First-principles data

YSc$_2$Al$_3$N$_6$ (Cm, #8); r²SCAN+rVV10 (remark: doubtful: the cell and its end members may not have kept one structure); energy of mixing from YSc5N6 and YAl5N6 in the C2/m structure: 104.5 meV/atom